Computed values

Sc at the (11-21)[1-100] symmetric tilt grain boundary in hcp Ru (substituting on the most open Ru site, one solute atom per 0.84 nm²) was studied in r2SCAN meta-GGA (remark: this method missed its lab check), where its segregation energy from a substitutional site in bulk Ru (negative if bound) equals -0.58 eV.